Computed values

| compound | symmetry | expt. | theory | refractive index | birefringence δ |
|---|---|---|---|---|---|
| Na2TiSi4O11 | I4 | Na2TiSi4O11 (narsarsukite, I4/m): refractive index = 1.612 (at 589 nm, tetragonal) | r2SCAN, of the electrons alone, at long wavelengths | 1.642 | 0.044 |
| rhombohedral Na2O11Ta4 | R-3c | - | r2SCAN, of the electrons alone, at long wavelengths | 2.183 | 0.069 |
| trigonal O6Sc2W | P-31m | - | r2SCAN, of the electrons alone, at long wavelengths | 2.382 | 0.078 |
| rhombohedral InSbSe3 | R3m | - | r2SCAN, of the electrons alone, at long wavelengths | 3.596 | 0.999 |
| tetragonal KLiS2Zn | I-4m2 | - | r2SCAN, of the electrons alone | 2.021 | 0.161 |
| triclinic BeF6Hf | P1 | - | r2SCAN, of the electrons alone, at long wavelengths | 1.507 | 0.031 |
| Li2Ti2O5 | Ccc2 | - | r2SCAN, of the electrons alone, at long wavelengths | 1.786 | 0.052 |
| orthorhombic Ca3In2N4 | Pnnm | - | r2SCAN, of the electrons alone, at long wavelengths | 2.582 | 0.031 |
| monoclinic Cs3GaO6W | P2 | - | r2SCAN, of the electrons alone, at long wavelengths | 1.673 | 0.025 |
| cubic perovskite cesium tin chloride | - | - | r2SCAN, of the electrons alone | 2.214 | 0.000 |
| orthorhombic BaCaGe | Pnma | - | r2SCAN, of the electrons alone, at long wavelengths | 3.780 | 0.148 |
| trigonal aluminum vanadate (AlVO4) | P3121 | - | r2SCAN, of the electrons alone, at long wavelengths | 1.710 | 0.019 |
| triclinic (C4H5O2N3)(NH3) | P1 | - | HSE06+D3, of the electrons alone, at long wavelengths | 1.634 | 0.443 |
| monoclinic BaO6TaV | Pc | - | r2SCAN, of the electrons alone, at long wavelengths | 2.212 | 0.094 |
| rhombohedral CaMgO6Ti2 | R3 | - | r2SCAN, of the electrons alone, at long wavelengths | 2.207 | 0.113 |
| rhombohedral B2KNbO6 | R-3 | - | r2SCAN, of the electrons alone, at long wavelengths | 1.848 | 0.322 |
| BiHfSbO6 | P312 | - | r2SCAN, of the electrons alone, at long wavelengths | 2.180 | 0.068 |
| orthorhombic lithium cadmium vanadate (LiCdVO4) | Cmcm | - | r2SCAN, of the electrons alone | 1.954 | 0.072 |
| rhombohedral BiNa2Se4Tl | R-3m | - | r2SCAN, of the electrons alone | 3.040 | 0.666 |
| corundum-type indium oxide | - | In2O3 (Ia-3): refractive index = 2.1 | r2SCAN, of the electrons alone, at long wavelengths | 2.120 | 0.053 |
| monoclinic Li2Mg2O6Te | C2/m | - | r2SCAN, of the electrons alone | 1.736 | 0.116 |
| monoclinic AsNbO4 | C2/c | - | r2SCAN, of the electrons alone, at long wavelengths | 2.380 | 0.426 |
| tetragonal Li2MgO4Ti | I-4m2 | - | r2SCAN, of the electrons alone, at long wavelengths | 2.106 | 0.013 |
| orthorhombic NbNdO6Ti | P212121 | - | r2SCAN, of the electrons alone, at long wavelengths | 2.316 | 0.168 |